Computed values

1. V_O near the nitrided SiO2/polar-face 4H-SiC interface, 5.4 Å into the amorphous SiO2 from interface 2, the C face, (000-1), of 4H-SiC against nitrided SiO2, at a site bonded to 2 Si: HSE06 (remark: one site in one model) net spin polarization N↑ − N↓ in charge state +2 0.00 μB, R_min(Si-Si) across the vacancy (charge +2) 4.54 angstrom
2. WSe2 (2H, freestanding monolayer) with an in-plane pair of adjacent V_Se defects: HSE06 (remark: such sites, shapes and spins missed their lab check) net magnetic moment from spin at q = 0 0.0 μB, net magnetic moment from spin at q = -1 1 μB, net magnetic moment from spin at q = -2 0.0 μB
3. one NO molecule on free-standing monolayer h-BN with a four-atom hole (one N and its three neighbours) whose 6 rim atoms are replaced by O, at the transition state for passing through: rev-vdW-DF2 on r2SCAN+rVV10 geometries net magnetic moment 1 μB
4. interstitial H near the interface of amorphous SiO2 on amorphous InGaZnO4, 6.0 Å into the amorphous InGaZnO4 from interface 2, bonded to 1 O at charge +1, bonded to 1 In + 1 Zn at charge -1: HSE06 (remark: one site in one model) net spin polarization N↑ − N↓ in charge state +1 0.00 μB, H–O bond length, the shortest bond of the H atom, in charge state +1 0.970 angstrom, IAO-based partial atomic charge on H at total charge +1 0.36 e
5. O vacancy with added 2 H near the interface of HfO2/SiO2 on Si0.75Ge0.25(001) strained to Si, 0.1 Å into the amorphous SiO2 from interface 1, the upper (001) face of Si0.75Ge0.25 against SiO2: HSE06 (remark: one site in one model; the passivant doesn't stay bonded at the defect) net spin polarization N↑ − N↓ in charge state +1 1 μB, largest local magnetic moment by Hirshfeld analysis, on Si, charge state +1 0.50 μB
6. a-SiOₓ with x = 1.5 and one extra Al atom, charge 0, mean over cells: r2SCAN (remark: the glass is a bond-switching model) saddle-point net spin moment for migration 1 μB, nearest-neighbor distance of Al at the transition state of migration 2.17 angstrom, glass strain energy at the top of the migration barrier 0.72 eV
7. threefold-coordinated Si atom (O_3≡Si•) near the interface of SiO2 on Si(111) (model 2), 1.2 Å into the amorphous SiO2 from interface 1: HSE06 (remark: one site in one model) net spin polarization N↑ − N↓ in charge state 0 1 μB, Si–O bond length, the shortest bond of the Si atom, in charge state 0 1.622 angstrom, IAO-based partial atomic charge on Si at total charge 0 1.38 e, largest local magnetic moment by Hirshfeld analysis, on Si, charge state 0 0.69 μB
8. an O vacancy near the interface of amorphous Al2O3 on amorphous In3GaZn2O8, 1.4 Å into the amorphous In3GaZn2O8 from interface 2, at a site bonded to 1 Ga + 2 In + 1 Zn: HSE06 (remark: one site in one model) net spin polarization N↑ − N↓ in charge state +1 1 μB, shortest Ga-Zn distance across the vacancy in charge state +1 3.05 angstrom, largest local magnetic moment by Hirshfeld analysis, on In, charge state +1 0.40 μB
9. Cr on Zr's site in free-standing monolayer 1T-ZrSe2: HSE06 (remark: such sites, shapes and spins missed their lab check) net magnetic moment from spin at q = -1 3 μB, nearest-neighbor Cr–Se distance in charge state -1 2.60 angstrom, Bader charge of the Cr atom in charge state -1 1.28 e
10. O vacancy near the amorphous SiO2/β-Ga2O3(-201) interface, 1.4 Å into the amorphous SiO2 from interface 1, at a site bonded to 2 Si: HSE06 (remark: one site in one model) net spin polarization N↑ − N↓ in charge state 0 0.00 μB, R_min(Si-Si) across the vacancy (charge 0) 5.46 angstrom
11. Zn-for-Sn substitution in a freestanding 1T-phase SnS2 monolayer: HSE06 (remark: such sites, shapes and spins missed their lab check) net magnetic moment from spin at q = -2 0.0 μB, nearest-neighbor Zn–S distance in charge state -2 2.58 angstrom, Bader charge of the Zn atom in charge state -2 1.05 e
12. near-interface Sn_In after H addition in a stack of amorphous Al2O3 on (001)-oriented bixbyite In2O3, 0.9 Å into the bixbyite In2O3 from interface 1: HSE06 (remark: one site in one model; the passivant doesn't stay bonded at the defect; its depth differs with its charge) net spin polarization N↑ − N↓ in charge state +1 1 μB, largest local magnetic moment by Hirshfeld analysis, on H, charge state +1 0.42 μB